[DFT-r2SCAN] SrLaZn10 (Pmmm, no. 47): ε_2 at 3 eV excluding the intraband (Drude) term = 12, ε_2 at 5 eV excluding the intraband (Drude) term = 5.0
[r²SCAN+U] Co2FeF6 (P4_2/mnm, no. 136): 3d orbital population per Co atom (occupied states) = 7.1, barycentre of the filled part of the Co 3d band referenced to the valence band edge E_v = -3.43 eV, 3d orbital population per Fe atom (occupied states) = 6.1, barycentre of the filled part of the Fe 3d band referenced to the valence band edge E_v = -3.22 eV, 2p orbital population per F atom (occupied states) = 5.7, barycentre of the filled part of the F 2p band referenced to the valence band edge E_v = -5.48 eV
[DFT-HSE06] Cs3HoEr2S6 (C2/m) (remark: 4f levels left out): calculated minimum direct band gap = 3.37 eV
[r²SCAN+rVV10] K5Na3Br8 (R-3m): energy above the convex hull = 18 meV per atom, cohesive energy = 3.14 eV/atom, crystallographic density D_x = 2.99 g/cm³
[DFT-HSE06] NaPuCl6 (Fm-3m): calculated minimum direct band gap = 2.03 eV
[DFT-r2SCAN] YCu2Zn2 (I4/mmm, no. 139): volume per atom = 17 Å³ per atom
[DFT-r2SCAN] Ir3ZnAl2 (P4/mmm, no. 123): B_0 = 245 GPa
[DFT-r2SCAN] MnRh6Sn (P4/mmm, no. 123): logarithmic volume derivative of the magnetic moment = 0.83, incompressibility K = 222 GPa
[DFT-r2SCAN] Sr3Ag2Sn (Cmmm, no. 65): ε_2 at 3 eV excluding the intraband (Drude) term = 7.2, ε_2 at 5 eV excluding the intraband (Drude) term = 4.0
[DFT-r2SCAN] BaMg2Tl2 (I4/mmm, no. 139): 5p orbital population per Ba atom (occupied states) = 6.0, occupied Ba 5p band centre relative to E_F = -13.95 eV, 6s orbital population per Tl atom (occupied states) = 1.6, occupied Tl 6s band centre relative to E_F = -6.70 eV, 6p orbital population per Tl atom (occupied states) = 3.2, occupied Tl 6p band centre relative to E_F = -1.50 eV
[DFT-r2SCAN] HfTiC (C2/m, no. 12): DOS at E_F = 0.56 per eV per atom
[DFT-r2SCAN] HfZrPd2 (Amm2): C44 = 8.1 GPa, C55 = 76.9 GPa, C66 = 76.2 GPa
[DFT-r2SCAN] TiV2B4 (Immm): volume per atom = 9 Å³ per atom
[DFT-r2SCAN] Rb3Pt2O6 (R-3, no. 148): calculated band gap E_g of the nonmetallic spin channel = 2.78 eV
[DFT-r2SCAN] SrZr(PO4)2 (P-1, no. 2): energy above the convex hull = 5 meV per atom, cohesive energy = 6.14 eV/atom, crystallographic density D_x = 3.91 g/cm³
[r²SCAN+rVV10 shifted to the HSE06 gap] RbTiTe2 (C2/c, no. 15): refractive index at 589 nm in a direction 4° from the b axis = 2.41, principal refractive index at 589 nm (axis close to the bc-plane normal) = 2.49, refractive index at 589 nm at 4° to the c axis = 3.21
[DFT-r2SCAN] Mg4Rh5Sn (P4/mmm, no. 123): ε_2 at 3 eV excluding the intraband (Drude) term = 8.5, ε_2 at 5 eV excluding the intraband (Drude) term = 6.9
[DFT-HSE06] HfSnO4 (I4_1/a, no. 88): calculated minimum direct band gap = 4.87 eV, calculated SOC-corrected band gap = 4.86 eV, calculated direct band gap with SOC = 4.86 eV
[r²SCAN+rVV10] HgGeSe (C2/m, no. 12): lightness (L*) = 72, CIE a* = -2, CIE 1976 b* coordinate = 0.00, C* (CIELAB color) = 2
[DFT-r2SCAN] WIr2 (Pnma, no. 62): unscreened plasma energy of the conduction electrons = 2.96 eV, minimum unscreened plasma energy over polarizations = 2.74 eV, solar absorptivity of the opaque material = 39 %, VLT (10 nm film) = 11 %, energy width ΔE of the hyperbolic window = 0.00 eV, interband ε_2 averaged over 800–2500 nm = 53
[DFT-r2SCAN] Au3GeBi2 (Imm2, no. 44): enthalpy of formation = 0.1 eV/atom
[DFT-r2SCAN] Th9PaO20 (P-1): opposite-spin valence band edge below the VBM = 3.88 eV, opposite-spin conduction band edge above the CBM = 0.19 eV
[DFT-r2SCAN] Rh2CrGa (Fm-3m, no. 225): shortest Rh–Cr bond length = 2.61 Å, shortest Rh–Ga bond length = 2.61 Å
[DFT-r2SCAN] Mg2Ni3Ga (R-3m): C11 = 222 GPa, C12 = 69.8 GPa, C13 = 75.9 GPa, C33 = 248 GPa, C44 = 63.6 GPa, C14 = 14.5 GPa
[DFT-r2SCAN] MgPtTeO6 (P4_2nm, no. 102): hole effective mass in the ab plane = 3.5 m_e, hole effective mass along c = 6.2 m_e
[r²SCAN+rVV10] K2TlGdI6 (C2, no. 5): magnitude of the Gd spin magnetic moment with spin-orbit coupling = 6.98 μ_B, total spin moment (SOC included) = 6.98 μB per formula unit
[DFT-r2SCAN] Sr2AcNbO6 (P2_1/c, no. 14): shortest Nb–O bond length = 2.00 Å, shortest Ac–O bond length = 2.45 Å, shortest Sr–O bond length = 2.49 Å
[DFT-r2SCAN] MgRh2Sn (P4/mmm): reflectivity at 450 nm = 50 %, reflectivity at 550 nm = 50 %, reflectivity at 633 nm = 51 %, reflectivity at 650 nm = 51 %
[DFT-r2SCAN] Ag6SnBi (Pmm2, no. 25): ε_2 at 0.5 eV excluding the intraband (Drude) term = 67, ε_2 at 0.75 eV excluding the intraband (Drude) term = 47, ε_2 at 1 eV excluding the intraband (Drude) term = 38, ε_2 at 1.25 eV excluding the intraband (Drude) term = 36, ε_2 at 1.5 eV excluding the intraband (Drude) term = 36, ε_2 at 2 eV excluding the intraband (Drude) term = 24
[DFT-r2SCAN] Ti4IrIn (C2/m): average atomic basin volume of titanium from Bader analysis = 13.2 Å³, average atomic basin volume of iridium from Bader analysis = 24.9 Å³, average atomic basin volume of indium from Bader analysis = 22.9 Å³
[DFT-r2SCAN] Sr3Cu4Zn2 (C2/m, no. 12): C46 = 5.9 GPa
[DFT-r2SCAN] ScWB4 (Immm, no. 71): (ρλ)_max (worst transport axis) = 13.6 ×10⁻¹⁶ Ω m²